[PET-MAD-S 1.6 (machine-learned potential)] In4NPAs2 (Amm2): bulk modulus = 70 GPa
[rev-vdW-DF2] MoPt2-type Pt2W, 8 GPa (remark: without LO-TO splitting): top optical phonon = 198 cm-1
[PBEsol+SOC] Al2TiIn3Sb6 (Pmm2, #25): density of states within about 0.4 eV of the Fermi level = 0.332 states/eV per atom, largest spin moment on one atom = 0.768 μB, largest orbital moment on one atom, in size = 0.035 μB
[PBEsol] Li4K4Se3S (I4mm, #107): birefringence (extraordinary less ordinary index) = -0.046